gaseous SnF(OH), name: fluoro(hydroxo)tin / ωB97M-V//ωB97X-D3(BJ) / Sn 5s character of the vertically ionized orbital: 36 % / O 2p character of the vertically ionized orbital: 29 % / Sn 5p character of the vertically ionized orbital: 20 % / F 2p character of the vertically ionized orbital: 11 % / √⟨r²⟩ of the orbital emptied upon vertical ionization: 1.8 angstrom